Computed values

(2×2) phase of fcc-site O on Ir(111) at 1/4 ML coverage, surface O atom (bonded to 3 Ir, and to B of the adsorbate; level with the adsorbate-free surface's top heavy atom) beside intact adsorbed BMe3, surface coverage 0.98 nm⁻²
functional: r²SCAN+rVV10
shortest O–Ir bond length: 2.06 Å
d_max(O–Ir): 2.07 Å
O–B bond length to the adsorbate: 1.67 Å